Computed values

ordered Mg<sub>0.2</sub>Cd<sub>0.4</sub>Zn<sub>0.4</sub>S (#160), 6 GPa
functional: PBE
change in volume: -8.218 %

CoRuSi<sub>4</sub> (#166), 5 GPa
functional: PBEsol
change in volume: -2.498 %